First-principles data

Crystal  Space group  System  Method  Result
Cu4Mn13Al11Te32  P-4  (001) surface  r²SCAN+rVV10  γ_surf 0.6 J m⁻²
SrRu2O6  P-31m  (10-12) surface  DFT-r2SCAN  γ_surf 0.9 J m⁻²
BaCu4Pr4  Immm  -  r²SCAN+rVV10  ΔH_f -0.1 eV/atom
Sb5SnTe4  I4/mmm  start: r²SCAN  G₀W₀@r²SCAN  excited-electron lifetime at 2 eV from one-shot GW 7.0 fs; G0W0 electron inelastic mean free path at 2 eV 8.8 nm; hot-hole lifetime at 2 eV (G0W0) 10.4 fs; G0W0 hole inelastic mean free path at 2 eV 9.2 nm; G0W0 electron inelastic mean free path at 5 eV 2.1 nm
Ca2O4V  Pbam  -  r²SCAN+DMFT at 600 K with no U on the anions  optical absorption edge of the insulator at α = 5 μm⁻¹ from dynamical mean-field theory 3.3 eV; fraction of incident solar energy absorbed by the 200 nm insulating layer in DMFT 12 %; optical absorption coefficient α at λ = 633 nm (DMFT) 1.7 per μm; DMFT reflectance at 633 nm 15 %
CaHfNi2Sb2  I-42d  -  DFT-r2SCAN  shear modulus 64 GPa; modulus of elasticity in tension 157 GPa
rubidium disilicate  C2/c  -  DFT-PBEsol  magnetic moment 0.0 μB/atom
CaFe3Na4O16P4  P2/m  -  r²SCAN+U, with HSE06's ε∞  static dielectric constant 11
ordered Ga0.2Al0.8As  R3m  -  DFT-r2SCAN  mean atomic volume 23 Å^3/atom
AsMgPSn  I2_12_12_1  (2 1 1)-oriented surface  r²SCAN+rVV10  γ_surf 0.9 J m⁻²
ordered ScGa0.5Al0.5  Fm-3m  (3 3 1)-oriented surface  r²SCAN+rVV10  γ_surf 1.5 J m⁻²
Cu15GeS24Zn8  P3m1  (10-13)-oriented surface  DFT-r2SCAN  γ_surf 0.6 J m⁻²